With HSE06, we obtain for ordered ZnSiSb0.5As1.5 (C2, No. 5) (remark: doubtful: it includes the strain energy of another functional's geometry) a mixing enthalpy with respect to I-42d ZnSiAs2 and I-42d ZnSiSb2 of 19.52 meV atom⁻¹.